Simulation summary

r²SCAN predicts that Ca2CuO2F2 (I4/mmm) has a root mean square atomic displacement (F, ∥ c, 298 K) of 0.103 Å and a 298 K rms displacement ⟨u_⊥c²⟩^(1/2) of fluorine atoms of 0.092 Å.
r2SCAN+U predicts that SrCaCrF7 (Pnma) has an rms displacement of Sr along the a axis at 298 K of 0.114 Å, a b-axis RMS displacement of Sr at 298 K of 0.085 Å, a root mean square atomic displacement (Sr, ∥ c, 298 K) of 0.091 Å, an rms displacement of Ca along the a axis at 298 K of 0.094 Å, a b-axis RMS displacement of Ca at 298 K of 0.094 Å and a root mean square atomic displacement (Ca, ∥ c, 298 K) of 0.083 Å.
r2SCAN+rVV10 gives BaSrTeSe (R3m) a root mean square atomic displacement (Ba, ∥ c, 298 K) of 0.107 Å, a 298 K rms displacement ⟨u_⊥c²⟩^(1/2) of barium atoms of 0.105 Å, a root mean square atomic displacement (Sr, ∥ c, 298 K) of 0.105 Å, a 298 K rms displacement ⟨u_⊥c²⟩^(1/2) of strontium atoms of 0.108 Å, a root mean square atomic displacement (Te, ∥ c, 298 K) of 0.104 Å and a 298 K rms displacement ⟨u_⊥c²⟩^(1/2) of tellurium atoms of 0.106 Å.
r2SCAN+rVV10 predicts that TlRe3Se4Cl2 (P-1) has an rms displacement of Tl along the a axis at 298 K of 0.169 Å, a b-axis RMS displacement of Tl at 298 K of 0.191 Å, a root mean square atomic displacement (Tl, ∥ c, 298 K) of 0.214 Å, an rms displacement of Re along the a axis at 298 K of 0.075 Å, a b-axis RMS displacement of Re at 298 K of 0.084 Å and a root mean square atomic displacement (Re, ∥ c, 298 K) of 0.085 Å.
r²SCAN gives La2ScTaO7 (Imma) an rms displacement of La along the a axis at 298 K of 0.086 Å, a b-axis RMS displacement of La at 298 K of 0.083 Å, a root mean square atomic displacement (La, ∥ c, 298 K) of 0.087 Å, an rms displacement of Sc along the a axis at 298 K of 0.067 Å, a b-axis RMS displacement of Sc at 298 K of 0.067 Å and a root mean square atomic displacement (Sc, ∥ c, 298 K) of 0.066 Å.
r²SCAN predicts that AgPdRhO4 (Imma) has an rms displacement of Ag along the a axis at 298 K of 0.105 Å, a b-axis RMS displacement of Ag at 298 K of 0.107 Å, a root mean square atomic displacement (Ag, ∥ c, 298 K) of 0.104 Å, an rms displacement of Pd along the a axis at 298 K of 0.067 Å, a b-axis RMS displacement of Pd at 298 K of 0.074 Å and a root mean square atomic displacement (Pd, ∥ c, 298 K) of 0.065 Å.
r2SCAN+U predicts that CaLaFeTiO6 (Pc) has an rms displacement of Fe along the a axis at 298 K of 0.062 Å, a b-axis RMS displacement of Fe at 298 K of 0.062 Å, a root mean square atomic displacement (Fe, ∥ c, 298 K) of 0.063 Å, an rms displacement of Ti along the a axis at 298 K of 0.061 Å, a b-axis RMS displacement of Ti at 298 K of 0.062 Å and a root mean square atomic displacement (Ti, ∥ c, 298 K) of 0.061 Å.
r2SCAN+U predicts that K4CoO4 (P42/nmc) has a root mean square atomic displacement (K, ∥ c, 298 K) of 0.140 Å, a 298 K rms displacement ⟨u_⊥c²⟩^(1/2) of potassium atoms of 0.133 Å, a root mean square atomic displacement (Co, ∥ c, 298 K) of 0.097 Å, a 298 K rms displacement ⟨u_⊥c²⟩^(1/2) of cobalt atoms of 0.099 Å, a root mean square atomic displacement (O, ∥ c, 298 K) of 0.139 Å and a 298 K rms displacement ⟨u_⊥c²⟩^(1/2) of oxygen atoms of 0.126 Å.
r²SCAN predicts that VAsO4 (P21/c) has an rms displacement of O along the a axis at 298 K of 0.087 Å, a b-axis RMS displacement of O at 298 K of 0.106 Å and a root mean square atomic displacement (O, ∥ c, 298 K) of 0.100 Å.
r²SCAN predicts that ZrMoGe (Pnma) has an rms displacement of Zr along the a axis at 298 K of 0.062 Å, a b-axis RMS displacement of Zr at 298 K of 0.060 Å, a root mean square atomic displacement (Zr, ∥ c, 298 K) of 0.062 Å, an rms displacement of Mo along the a axis at 298 K of 0.057 Å, a b-axis RMS displacement of Mo at 298 K of 0.062 Å and a root mean square atomic displacement (Mo, ∥ c, 298 K) of 0.053 Å.
r²SCAN predicts that Ba2ZnS2F2 (P-4m2) has a root mean square atomic displacement (Ba, ∥ c, 298 K) of 0.101 Å, a 298 K rms displacement ⟨u_⊥c²⟩^(1/2) of barium atoms of 0.089 Å, a root mean square atomic displacement (Zn, ∥ c, 298 K) of 0.093 Å, a 298 K rms displacement ⟨u_⊥c²⟩^(1/2) of zinc atoms of 0.108 Å, a root mean square atomic displacement (S, ∥ c, 298 K) of 0.102 Å and a 298 K rms displacement ⟨u_⊥c²⟩^(1/2) of sulfur atoms of 0.097 Å.
r²SCAN gives Sr2YAg5S6 (C2/m) an rms displacement of Ag along the a axis at 298 K of 0.158 Å, a b-axis RMS displacement of Ag at 298 K of 0.187 Å, a root mean square atomic displacement (Ag, ∥ c, 298 K) of 0.128 Å, an rms displacement of Sr along the a axis at 298 K of 0.107 Å, a b-axis RMS displacement of Sr at 298 K of 0.101 Å and a root mean square atomic displacement (Sr, ∥ c, 298 K) of 0.113 Å.
r2SCAN+U gives Ba3HfV2O9 (C2) an rms displacement of V along the a axis at 298 K of 0.062 Å, a b-axis RMS displacement of V at 298 K of 0.059 Å, a root mean square atomic displacement (V, ∥ c, 298 K) of 0.062 Å, an rms displacement of O along the a axis at 298 K of 0.077 Å, a b-axis RMS displacement of O at 298 K of 0.078 Å and a root mean square atomic displacement (O, ∥ c, 298 K) of 0.078 Å.
r²SCAN gives SrCeN2 (R-3m) a root mean square atomic displacement (Sr, ∥ c, 298 K) of 0.077 Å, a 298 K rms displacement ⟨u_⊥c²⟩^(1/2) of strontium atoms of 0.082 Å, a root mean square atomic displacement (Ce, ∥ c, 298 K) of 0.071 Å, a 298 K rms displacement ⟨u_⊥c²⟩^(1/2) of cerium atoms of 0.062 Å, a root mean square atomic displacement (N, ∥ c, 298 K) of 0.086 Å and a 298 K rms displacement ⟨u_⊥c²⟩^(1/2) of nitrogen atoms of 0.096 Å.
r²SCAN gives orthorhombic Cu2MnGeSe4 an rms displacement of Cu along the a axis at 298 K of 0.135 Å, a b-axis RMS displacement of Cu at 298 K of 0.139 Å, a root mean square atomic displacement (Cu, ∥ c, 298 K) of 0.130 Å, an rms displacement of Mn along the a axis at 298 K of 0.120 Å, a b-axis RMS displacement of Mn at 298 K of 0.129 Å and a root mean square atomic displacement (Mn, ∥ c, 298 K) of 0.121 Å.
r²SCAN predicts that Ba3Sb2O6 (P-1) has an rms displacement of O along the a axis at 298 K of 0.152 Å, a b-axis RMS displacement of O at 298 K of 0.154 Å and a root mean square atomic displacement (O, ∥ c, 298 K) of 0.148 Å.
r²SCAN predicts that Tb3Si2S8I (C2/c) has an rms displacement of S along the a axis at 298 K of 0.101 Å, a b-axis RMS displacement of S at 298 K of 0.101 Å, a root mean square atomic displacement (S, ∥ c, 298 K) of 0.099 Å, an rms displacement of I along the a axis at 298 K of 0.117 Å, a b-axis RMS displacement of I at 298 K of 0.095 Å and a root mean square atomic displacement (I, ∥ c, 298 K) of 0.169 Å.
r2SCAN+U gives La2FeAlO6 (R-3) a root mean square atomic displacement (O, ∥ c, 298 K) of 0.093 Å and a 298 K rms displacement ⟨u_⊥c²⟩^(1/2) of oxygen atoms of 0.084 Å.
r2SCAN+rVV10 gives Y4Te2SeS4 (C2/m) an rms displacement of Y along the a axis at 298 K of 0.087 Å, a b-axis RMS displacement of Y at 298 K of 0.090 Å, a root mean square atomic displacement (Y, ∥ c, 298 K) of 0.087 Å, an rms displacement of Te along the a axis at 298 K of 0.106 Å, a b-axis RMS displacement of Te at 298 K of 0.099 Å and a root mean square atomic displacement (Te, ∥ c, 298 K) of 0.106 Å.
r2SCAN+rVV10 predicts that gold(I) fluoride (Pnma) has an rms displacement of Au along the a axis at 298 K of 0.091 Å, a b-axis RMS displacement of Au at 298 K of 0.075 Å, a root mean square atomic displacement (Au, ∥ c, 298 K) of 0.109 Å, an rms displacement of F along the a axis at 298 K of 0.108 Å, a b-axis RMS displacement of F at 298 K of 0.093 Å and a root mean square atomic displacement (F, ∥ c, 298 K) of 0.145 Å.
r²SCAN gives sodium zinc orthosilicate (Pc) an rms displacement of Si along the a axis at 298 K of 0.078 Å, a b-axis RMS displacement of Si at 298 K of 0.077 Å, a root mean square atomic displacement (Si, ∥ c, 298 K) of 0.076 Å, an rms displacement of O along the a axis at 298 K of 0.107 Å, a b-axis RMS displacement of O at 298 K of 0.106 Å and a root mean square atomic displacement (O, ∥ c, 298 K) of 0.099 Å.
r²SCAN gives PbCu3V2O8Cl2 (Ibam) an rms displacement of Cl along the a axis at 298 K of 0.129 Å, a b-axis RMS displacement of Cl at 298 K of 0.121 Å and a root mean square atomic displacement (Cl, ∥ c, 298 K) of 0.127 Å.
r²SCAN predicts that Na2S2O6·2H2O (Pnma) has an rms displacement of Na along the a axis at 298 K of 0.136 Å, a b-axis RMS displacement of Na at 298 K of 0.148 Å, a root mean square atomic displacement (Na, ∥ c, 298 K) of 0.144 Å, an rms displacement of H along the a axis at 298 K of 0.217 Å, a b-axis RMS displacement of H at 298 K of 0.199 Å and a root mean square atomic displacement (H, ∥ c, 298 K) of 0.185 Å.
r2SCAN+U predicts that MgV2O4 (I41/a) has a root mean square atomic displacement (Mg, ∥ c, 298 K) of 0.070 Å, a 298 K rms displacement ⟨u_⊥c²⟩^(1/2) of magnesium atoms of 0.070 Å, a root mean square atomic displacement (V, ∥ c, 298 K) of 0.062 Å, a 298 K rms displacement ⟨u_⊥c²⟩^(1/2) of vanadium atoms of 0.062 Å, a root mean square atomic displacement (O, ∥ c, 298 K) of 0.069 Å and a 298 K rms displacement ⟨u_⊥c²⟩^(1/2) of oxygen atoms of 0.071 Å.
r²SCAN gives Ca2MgAsP (Cmc21) an rms displacement of Ca along the a axis at 298 K of 0.097 Å, a b-axis RMS displacement of Ca at 298 K of 0.107 Å, a root mean square atomic displacement (Ca, ∥ c, 298 K) of 0.106 Å, an rms displacement of Mg along the a axis at 298 K of 0.088 Å, a b-axis RMS displacement of Mg at 298 K of 0.096 Å and a root mean square atomic displacement (Mg, ∥ c, 298 K) of 0.104 Å.
r2SCAN+rVV10 predicts that Cu2WTe4 (P-42m) has a root mean square atomic displacement (Cu, ∥ c, 298 K) of 0.146 Å, a 298 K rms displacement ⟨u_⊥c²⟩^(1/2) of copper atoms of 0.115 Å, a root mean square atomic displacement (W, ∥ c, 298 K) of 0.110 Å, a 298 K rms displacement ⟨u_⊥c²⟩^(1/2) of tungsten atoms of 0.091 Å, a root mean square atomic displacement (Te, ∥ c, 298 K) of 0.130 Å and a 298 K rms displacement ⟨u_⊥c²⟩^(1/2) of tellurium atoms of 0.119 Å.
r²SCAN gives AgBiZrS4 (Imma) an rms displacement of Ag along the a axis at 298 K of 0.145 Å, a b-axis RMS displacement of Ag at 298 K of 0.146 Å, a root mean square atomic displacement (Ag, ∥ c, 298 K) of 0.131 Å, an rms displacement of Bi along the a axis at 298 K of 0.119 Å, a b-axis RMS displacement of Bi at 298 K of 0.106 Å and a root mean square atomic displacement (Bi, ∥ c, 298 K) of 0.110 Å.
r²SCAN predicts that TbMn2Si2 (I4/mmm) has a root mean square atomic displacement (Tb, ∥ c, 298 K) of 0.076 Å, a 298 K rms displacement ⟨u_⊥c²⟩^(1/2) of terbium atoms of 0.068 Å, a root mean square atomic displacement (Mn, ∥ c, 298 K) of 0.069 Å, a 298 K rms displacement ⟨u_⊥c²⟩^(1/2) of manganese atoms of 0.074 Å, a root mean square atomic displacement (Si, ∥ c, 298 K) of 0.072 Å and a 298 K rms displacement ⟨u_⊥c²⟩^(1/2) of silicon atoms of 0.075 Å.
r²SCAN gives potassium erbium double sulfate (P21/c) an rms displacement of K along the a axis at 298 K of 0.157 Å, a b-axis RMS displacement of K at 298 K of 0.114 Å, a root mean square atomic displacement (K, ∥ c, 298 K) of 0.170 Å, an rms displacement of Er along the a axis at 298 K of 0.077 Å, a b-axis RMS displacement of Er at 298 K of 0.083 Å and a root mean square atomic displacement (Er, ∥ c, 298 K) of 0.079 Å.
r²SCAN predicts that KAuF4 (I4/mcm) has a root mean square atomic displacement (K, ∥ c, 298 K) of 0.142 Å, a 298 K rms displacement ⟨u_⊥c²⟩^(1/2) of potassium atoms of 0.142 Å, a root mean square atomic displacement (Au, ∥ c, 298 K) of 0.127 Å, a 298 K rms displacement ⟨u_⊥c²⟩^(1/2) of gold atoms of 0.122 Å, a root mean square atomic displacement (F, ∥ c, 298 K) of 0.181 Å and a 298 K rms displacement ⟨u_⊥c²⟩^(1/2) of fluorine atoms of 0.173 Å.
r2SCAN+U predicts that MnAuO3 (P21/m) has an rms displacement of O along the a axis at 298 K of 0.097 Å, a b-axis RMS displacement of O at 298 K of 0.073 Å and a root mean square atomic displacement (O, ∥ c, 298 K) of 0.094 Å.
r²SCAN predicts that BaTe2O6 (Cmcm) has an rms displacement of Ba along the a axis at 298 K of 0.121 Å, a b-axis RMS displacement of Ba at 298 K of 0.102 Å, a root mean square atomic displacement (Ba, ∥ c, 298 K) of 0.140 Å, an rms displacement of Te along the a axis at 298 K of 0.067 Å, a b-axis RMS displacement of Te at 298 K of 0.076 Å and a root mean square atomic displacement (Te, ∥ c, 298 K) of 0.066 Å.